Calculated properties

crystal & symmetry & case & method & d(Si–Si) (most elongated Si–Si bond, shear strain γ = 17.5%) [Å] \\
\hline
NbSi₂ & P6₂22, hexagonal & C40 crystal, shear plane (112̄0), shear direction [0001], cell otherwise free to relax & r²SCAN & 2.700 \\